Simulation summary

Crystal, Symmetry, Theory, Remark, Mixing enthalpy with respect to P2/m Ca2ZnCdP2 and P2/m Ca2ZnCdAs2 [meV/atom]
monoclinic ordered CaZn0.5Cd0.5As0.75P0.25, "Pm, no. 6", PBEsol+D3, doubtful: it includes the strain energy of another functional's geometry, 4.469